{"formula": "Mg₂HgZn₃O₆", "sg": "C2", "xc": "DFT (PBEsol)", "mean distance from Mg to its 4 nearest neighbours [Å]": 1.970, "mean distance from Hg to its 4 nearest neighbours [Å]": 2.243}
{"formula": "MgZn₂Si₂GeP₆", "sg": "Cm", "xc": "DFT (r2SCAN)", "mean distance from Mg to its 4 nearest neighbours [Å]": 2.457, "mean distance from Zn to its 4 nearest neighbours [Å]": 2.324}
{"formula": "ordered Cd₀.₂₅Mg₀.₅Zn₀.₂₅O", "sg": "Amm2", "xc": "DFT (PBEsol)", "mean distance from Mg to its 4 nearest neighbours [Å]": 1.980}
{"formula": "ordered Cd₀.₂₅Mg₀.₅Zn₀.₂₅S₀.₅Se₀.₅", "sg": "Cmm2", "xc": "DFT (PBEsol)", "mean distance from Mg to its 4 nearest neighbours [Å]": 2.503}
{"formula": "ordered Mg₀.₅Zn₀.₅S₀.₇₅Te₀.₂₅", "sg": "Amm2", "xc": "DFT (PBE)", "mean distance from Mg to its 4 nearest neighbours [Å]": 2.545}
{"formula": "ordered Cd₀.₂₅Mg₀.₂₅Zn₀.₅Se₀.₅Te₀.₅", "sg": "Cmm2", "xc": "DFT (PBE)", "mean distance from Mg to its 4 nearest neighbours [Å]": 2.697}
{"formula": "Mg₂CdS₃", "sg": "Cmc2₁", "xc": "DFT (PBEsol)", "mean distance from Mg to its 4 nearest neighbours [Å]": 2.444}
{"formula": "MgZn₂O₃", "sg": "Cm", "xc": "DFT (PBE)", "mean distance from Mg to its 4 nearest neighbours [Å]": 1.989}
{"formula": "HgMg₅S₄Se₂", "sg": "Cm", "xc": "DFT (r2SCAN)", "mean distance from Mg to its 4 nearest neighbours [Å]": 2.494}
{"formula": "CdMg₂O₃", "sg": "Cm", "xc": "DFT (PBE)", "mean distance from Mg to its 4 nearest neighbours [Å]": 2.010}
{"formula": "ordered Mg₀.₇Cd₀.₁Zn₀.₂S₀.₆Se₀.₄", "sg": "P1", "xc": "DFT (r2SCAN)", "mean distance from Mg to its 4 nearest neighbours [Å]": 2.497}
{"formula": "MgZnCd4O6", "sg": "Cm", "xc": "DFT (PBEsol)", "mean distance from Mg to its 4 nearest neighbours [Å]": 1.969, "mean distance from Cd to its 4 nearest neighbours [Å]": 2.204}
{"formula": "ordered Mg₀.₇₅Zn₀.₂₅S₀.₇₅Se₀.₂₅", "sg": "Pmm2", "xc": "DFT (r2SCAN)", "mean distance from Mg to its 4 nearest neighbours [Å]": 2.478}
{"formula": "Mg₂CdSe₂S", "sg": "Cmc2₁", "xc": "DFT (r2SCAN)", "mean distance from Mg to its 4 nearest neighbours [Å]": 2.537}
{"formula": "MgZnO2", "sg": "Cmmm", "xc": "DFT (PBE)", "mean distance from Mg to its 4 nearest neighbours [Å]": 1.987}
{"formula": "ordered Hg₀.₂₅Mg₀.₆₂₅Zn₀.₁₂₅S₀.₅Se₀.₅", "sg": "Imm2", "xc": "DFT (PBEsol)", "mean distance from Mg to its 4 nearest neighbours [Å]": 2.508}